DFT results

Q: What does hybrid DFT (HSE06) give for the (10-10) hR24-WB3 surface (4.5 Å thin film)?
A: The density of states within about 0.2 eV of the Fermi energy is 0.263 states/eV per atom.

Task: estimate the r²SCAN+rVV10 result for the (1 1 0) Ni3Ti5 surface [P4/mmm, No. 123] (4.2 Å thin film).
Answer: E_surf 2.15 J m-2